DFT results

Crystal  Case  Theory  Remark  Result
AlN(10-10) with one NH2 on each top Al and one H on each top N, with adsorbed HF  coverage 1.08 per nm², reacted: split into F (unbound) and H (on N), 1 F-H bond opened  r2SCAN+rVV10  -  shortest bond from adsorbate H to surface N 1.08 Å; shortest hydrogen bond (N-H···F, from the surface's H to the acceptor) 1.46 Å
atomic H adsorbed on α-cristobalite SiO2(101) with 4.9 NH2 per nm²  adsorbate surface density 0.61 × 10¹⁸ m⁻²  r2SCAN+rVV10  the surface is metastable, as it has a lower form  shortest bond from adsorbate H to surface N 1.03 Å